| compound | symmetry | case | method | distance from the F atom to its nearest neighbour, Bi (charge +1) [Å] | distance from the F atom to its nearest neighbour, Bi (charge -1) [Å] |
|---|---|---|---|---|---|
| Bi3SbTe6 | R-3m | interstitial F, an ordered alloy | HSE06 | 2.23 | 2.51 |